First-principles data

B3LYP-D4/C-PCM with no outer waters predicts that [Cu(C2H4NO2)(OH)(H2O)2] in aqueous solution (square pyramidal, doublet, ligand bound by 1 amine N and 1 carboxyl O; ligand, in any protonation state: glycinate) has a highest harmonic wavenumber of 3844 cm-1.
r2SCAN-D4//ωB97X-D3(BJ) gives gaseous InFBr2 (name: dibromofluoroindium) (remark: not checked against measurements) a vertical ionization energy of 10.66 eV, an adiabatic ionization energy of 10.43 eV, a vertical electron affinity of 1.31 eV, an adiabatic electron affinity of 2.53 eV and an anion vertical detachment energy of 3.40 eV.
DD-PBE0 on HSE06 geometries gives a vacancy of C next to interstitial H in C (space group Fd-3m) (charge -1, spin 1, about C3v symmetry, nucleus: H with 1 C at 1.07 Å, part of the defect, 1.95 Å from the atom with the most spin) an isotropic ¹H hyperfine coupling a of 0.48 MHz, an axial ¹H hyperfine coupling b (A∥ = a + 2b) of -0.55 MHz and a net spin on the atom (in its Voronoi cell) of 0.093 electrons.
HSE06 on r2SCAN+rVV10 geometries gives La dopant on the Hf site at the 180° (100) domain wall in orthorhombic Pca2_1 HfO2 (with the tetragonal pattern reversed and the polar layers in register, charge -1, defect at (0, 0, 0) of the non-polar parent's cell, one defect per 51 Å² of wall, wall moving with oxygen crossing the cation plane) (remark: not checked against measurements) a barrier for the same area of wall without the defect of 0.097 eV.
HSE06 predicts that a Ga_Mo center in 2H-MoS2 (space group P63/mmc) (remark: not checked against measurements) has a highest stable charge of 0.00 e.
optB88-vdW//rev-vdW-DF2 gives CO on Cl/Ru(0001) at an Cl precoverage of 5.9 atoms/nm² (in-plane cell area 1.02 nm²) (remark: the same calculation in rev-vdW-DF2 missed its lab check on clean surfaces) an adsorption energy (negative if bound) of -1.97 eV and a change in adsorption energy from the clean surface (positive if weaker) of 0.02 eV.
HSE06+rVV10 on r2SCAN+rVV10 geometries predicts that free-standing monolayer h-BN with a four-atom hole (one N and its three neighbours) whose 6 rim atoms are O-substituted, plus one adsorbed Rh atom (as-landed position, N_sheet = 68 with PBC) has a highest filled level relative to the vacuum (on the atom's side) of -4.54 eV and a lowest empty level relative to the vacuum (on the atom's side) of -2.25 eV.
RPBE ΔSCF on r2SCAN+rVV10 geometries gives a C atom (bonded to 3 H and C) of intact adsorbed EtOH on clean Cu(100) surface (adsorption density 0.99 nm⁻²) (remark: not checked against measurements; the hole is probably overscreened in this small cell) a core-level C 1s binding-energy shift (relative to C bonded to 3 H and C in gaseous EtOH, after adding the adsorbate-free surface's work function) of -1.27 eV.